| Compound | Space group | Functional | Calculated energy gap [eV] |
|---|---|---|---|
| Rb3NaCuI5 | Imm2 | M05 | 4.00 |